DFT results

HSE predicts that PdCuSn₄ [P4/mmm, tetragonal] has a lowest optical phonon at the zone centre (negative if imaginary) of 61.76 cm⁻¹.
SevenNet-l3i5 (machine-learned potential) predicts that Cr₄TiSe₈ [P-3m1, trigonal] has a lowest optical phonon at the zone centre (negative if imaginary) of -54.51 cm⁻¹.
MACE-MPA-0 (machine-learned potential) predicts that ScCuNiGe₂ [I-4m2, tetragonal] has a lowest optical phonon at the zone centre (negative if imaginary) of 75.62 cm⁻¹.
PET-MAD-S 1.6+D3(BJ) (machine-learned potential) predicts that C₅H₅Br₂N [Pca2₁, orthorhombic] (at 1.5 gigapascals) has a lowest optical phonon at the zone centre (negative if imaginary) of 19.24 cm⁻¹.
GGA-PBEsol predicts that Na₂ZrTeO₆ [R-3, rhombohedral] has a lowest optical phonon at the zone centre (negative if imaginary) of 77.89 cm⁻¹, a mean electronic relative permittivity of 4.141, a long-wavelength refractive index (mean over directions) of 2.035 and a birefringence (extraordinary less ordinary index) of 0.009.
DFT-LDA predicts that Pt₂FeCo [Imm2, orthorhombic] has a lowest optical phonon at the zone centre (negative if imaginary) of -66.55 cm⁻¹.
PET-OMat-S (machine-learned potential) predicts that ZnIr2Ge [Fm-3m] has a lowest optical phonon at the zone centre (negative if imaginary) of 128.6 cm⁻¹.
PET-OMAD-S (machine-learned potential) gives Sc₃Rh₂Pt [P4/mmm, tetragonal] a lowest optical phonon at the zone centre (negative if imaginary) of 76.31 cm⁻¹.